Computed values

Compound; Functional; Longest Al-Cl bond length in the adsorbate [Å]
adsorbed Al(N(CH₃)₂)Cl₂ on the mixed Al–Ni-terminated (110) facet of NiAl; rev-vdW-DF2; 2.28
Al(C₂H₅)Cl₂(ads) on IrAl(110) with Al/Ir termination; rev-vdW-DF2; 2.34